{"formula": "Hf3In2", "sg": "R-3m", "xc": "r2SCAN meta-GGA", "mean density of states in a window of roughly ±0.2 eV centred on EF [states/eV per atom]": 0.884}
{"formula": "Hf3VCo4", "sg": "P4/mmm", "case": "+2% biaxial strain in the (001) plane, other dimensions held", "xc": "HISS", "mean density of states in a window of roughly ±0.2 eV centred on EF [states/eV per atom]": 0.239, "spin polarisation in the vicinity of the Fermi level [%]": 77.04, "largest on-site spin moment [Bohr magnetons]": 1.705}
{"formula": "MoPd8", "sg": "I4/mmm", "xc": "r²SCAN-L", "remark": "doubtful: the average over energy may be far from the value at the Fermi level itself, and can even change the other way", "mean density of states in a window of roughly ±0.2 eV centred on EF [states/eV per atom]": 0.867}
{"formula": "Ge3Pb2C3", "sg": "P-6m2", "xc": "rev-vdW-DF2", "mean density of states in a window of roughly ±0.2 eV centred on EF [states/eV per atom]": 0.445}
{"formula": "Sc4IrCoPt2", "sg": "R-3m", "xc": "GGA-PBEsol", "mean density of states in a window of roughly ±0.2 eV centred on EF [states/eV per atom]": 0.604, "spin polarisation in the vicinity of the Fermi level [%]": -9.13, "largest on-site spin moment [Bohr magnetons]": 0.796}
{"formula": "ordered Ta0.2Nb0.8P", "sg": "R-3m", "case": "at 6 GPa", "xc": "rev-vdW-DF2", "mean density of states in a window of roughly ±0.2 eV centred on EF [states/eV per atom]": 0.718}
{"formula": "Ti5Pd", "sg": "P4/mmm", "case": "-0.8% uniaxial strain along [001]", "xc": "vdW-DF3-opt2", "mean density of states in a window of roughly ±0.2 eV centred on EF [states/eV per atom]": 1.315}
{"formula": "La2Rh4PtBi3", "sg": "P-4m2", "xc": "r2SCAN meta-GGA", "mean density of states in a window of roughly ±0.2 eV centred on EF [states/eV per atom]": 0.467, "shear modulus (VRH average) [GPa]": 27.23, "Young's modulus (Voigt–Reuss–Hill average) [GPa]": 75.50, "C11 [GPa]": 139.1, "C12 [GPa]": 97.47, "C13 [GPa]": 94.67}
{"formula": "TiW2CrN2", "sg": "P4mm", "xc": "DFT-LDA", "mean density of states in a window of roughly ±0.2 eV centred on EF [states/eV per atom]": 0.330}
{"formula": "B1 TaC", "case": "-1.2% biaxial strain in the (111) plane", "xc": "GW (G₀W₀@PBEsol)", "mean density of states in a window of roughly ±0.2 eV centred on EF [states/eV per atom]": 0.288, "avg. Fermi velocity vF [10⁵ m/s]": 10.39}
{"formula": "CoNiAl", "sg": "P3m1", "xc": "HSE06 hybrid DFT", "remark": "doubtful: the cell isn't fully relaxed", "mean density of states in a window of roughly ±0.2 eV centred on EF [states/eV per atom]": 0.304, "spin polarisation in the vicinity of the Fermi level [%]": -8.40, "largest on-site spin moment [Bohr magnetons]": 1.955}
{"formula": "TaMo4Ni", "sg": "P3m1", "xc": "BEEF-vdW", "mean density of states in a window of roughly ±0.2 eV centred on EF [states/eV per atom]": 1.124}
{"formula": "Pb4Sb2S", "sg": "I4/mmm", "xc": "HSE06 hybrid DFT", "mean density of states in a window of roughly ±0.2 eV centred on EF [states/eV per atom]": 0.128}
{"formula": "FePdNi", "sg": "Amm2", "xc": "TM", "mean density of states in a window of roughly ±0.2 eV centred on EF [states/eV per atom]": 0.725, "spin polarisation in the vicinity of the Fermi level [%]": -64.33, "largest on-site spin moment [Bohr magnetons]": 2.961}
{"formula": "PdTaF6", "sg": "Fm-3m", "case": "at 2 GPa", "xc": "optB88-vdW", "remark": "doubtful: the average over energy may be far from the value at the Fermi level itself, and can even change the other way", "mean density of states in a window of roughly ±0.2 eV centred on EF [states/eV per atom]": 1.016}
{"formula": "Ba2FePtO6", "sg": "Fm-3m", "case": "+1.6% biaxial strain in the (110) plane", "xc": "GGA-PBEsol", "mean density of states in a window of roughly ±0.2 eV centred on EF [states/eV per atom]": 0.488, "spin polarisation in the vicinity of the Fermi level [%]": -13.85, "largest on-site spin moment [Bohr magnetons]": 3.471, "energy difference ΔE with respect to the unstrained lattice [meV/atom]": 5.060, "mean in-plane normal stress in the tension-positive convention [GPa]": 4.101}
{"formula": "CsGa6", "sg": "Pm-3m", "xc": "LAK", "mean density of states in a window of roughly ±0.2 eV centred on EF [states/eV per atom]": 0.398}
{"formula": "Ca3Zn2As4", "sg": "C2/m", "xc": "GGA-PBEsol", "mean density of states in a window of roughly ±0.2 eV centred on EF [states/eV per atom]": 0.142, "shear modulus (VRH average) [GPa]": 34.82, "Young's modulus (Voigt–Reuss–Hill average) [GPa]": 86.57, "Poisson's ratio (Voigt–Reuss–Hill average)": 0.243, "longitudinal sound velocity vl (polycrystalline) [km s⁻¹]": 4.657, "S-wave velocity of the polycrystalline material [km s⁻¹]": 2.714}
{"formula": "ordered CdSe0.5Te0.5", "sg": "P4/nmm", "case": "+3% uniaxial strain along [100], other dimensions held", "xc": "r2SCAN meta-GGA", "mean density of states in a window of roughly ±0.2 eV centred on EF [states/eV per atom]": 0.247, "energy difference ΔE with respect to the unstrained lattice [meV/atom]": 5.524, "uniaxial stress (+ tensile, − compressive) [GPa]": 2.495}
{"formula": "In3Ga2P2Bi3", "sg": "R3m", "case": "on the lattice of In3Ga2P2Sb3", "xc": "GGA-PBEsol", "mean density of states in a window of roughly ±0.2 eV centred on EF [states/eV per atom]": 0.143}
{"formula": "GeSiC", "sg": "Ima2", "case": "at 9 GPa", "xc": "MS-PBEl", "mean density of states in a window of roughly ±0.2 eV centred on EF [states/eV per atom]": 0.336}
{"formula": "SnPt2STe4Se", "sg": "Cm", "case": "+3% shear strain between [001] and [010]", "xc": "revTPSS", "mean density of states in a window of roughly ±0.2 eV centred on EF [states/eV per atom]": 0.195}
{"formula": "FePt3", "sg": "P4/mmm", "xc": "WC", "remark": "not the ground state", "mean density of states in a window of roughly ±0.2 eV centred on EF [states/eV per atom]": 1.093, "avg. Fermi velocity vF [10⁵ m/s]": 3.975, "spin polarisation in the vicinity of the Fermi level [%]": 7.16, "largest on-site spin moment [Bohr magnetons]": 2.871, "orbital magnetic moment of the most magnetic element [Bohr magnetons]": 0.081, "observed": "FePt3 (Cu3Au type, Pm-3m): ordered moment 3.3 μB (for Fe, atomically ordered, neutron diffraction)"}
{"formula": "Hf2ZrSe4Te2", "sg": "P-3m1", "case": "+0.5% biaxial strain in the (0001) plane", "xc": "SCAN+rVV10", "mean density of states in a window of roughly ±0.2 eV centred on EF [states/eV per atom]": 0.132, "energy difference ΔE with respect to the unstrained lattice [meV/atom]": 0.366, "mean in-plane normal stress in the tension-positive convention [GPa]": 0.505}
{"formula": "V3MnAl2C2", "sg": "P3m1", "xc": "GGA-PBEsol", "mean density of states in a window of roughly ±0.2 eV centred on EF [states/eV per atom]": 0.660, "spin polarisation in the vicinity of the Fermi level [%]": 13.74, "largest on-site spin moment [Bohr magnetons]": 1.434}
{"formula": "Sr2PdLiAs2", "sg": "P-6m2", "xc": "r2SCAN meta-GGA", "mean density of states in a window of roughly ±0.2 eV centred on EF [states/eV per atom]": 0.461}
{"formula": "Pd3Al", "sg": "P6_3/mmc", "xc": "GGA-PBEsol", "mean density of states in a window of roughly ±0.2 eV centred on EF [states/eV per atom]": 0.831}
{"formula": "RuPd5", "sg": "C2/m", "case": "+1.6% uniaxial strain along [100]", "xc": "SCAN", "mean density of states in a window of roughly ±0.2 eV centred on EF [states/eV per atom]": 1.529}
{"formula": "LuMoN2", "sg": "R-3m", "case": "on the lattice of ScMoN2", "xc": "WC", "mean density of states in a window of roughly ±0.2 eV centred on EF [states/eV per atom]": 0.344, "avg. Fermi velocity vF [10⁵ m/s]": 5.169}
{"formula": "BaFeRhO6", "sg": "P312", "case": "at 1.5 GPa", "xc": "PBEsol+SOC", "remark": "doubtful", "mean density of states in a window of roughly ±0.2 eV centred on EF [states/eV per atom]": 0.283, "largest on-site spin moment [Bohr magnetons]": 1.777, "max. abs. orbital moment on a single atom [Bohr magnetons]": 0.014}
{"formula": "α-TiAu", "case": "+1.5% biaxial strain in the (110) plane", "xc": "GGA-PBEsol", "mean density of states in a window of roughly ±0.2 eV centred on EF [states/eV per atom]": 0.525, "avg. Fermi velocity vF [10⁵ m/s]": 3.995, "energy difference ΔE with respect to the unstrained lattice [meV/atom]": 6.900, "mean in-plane normal stress in the tension-positive convention [GPa]": 4.520}
{"formula": "Ca2Ir3Si", "sg": "R-3m", "xc": "HSEsol", "mean density of states in a window of roughly ±0.2 eV centred on EF [states/eV per atom]": 0.406}